Computed values

[r2SCAN] rhombohedral Sc4RhCu2In (R-3m, #166), at 4 GPa: volumetric strain = -3.682 %